Mo2S3Se [P3m1] (+3% biaxial strain in the (0001) plane) was studied in PET-OMAD-S+D3(BJ) (machine-learned potential), where its V/N equals 17.6 Å³ per atom. Within PBE+D3(BJ), VRe3S5Se3 [P3m1, trigonal] is found to have a V/N of 17.4 Å³ per atom.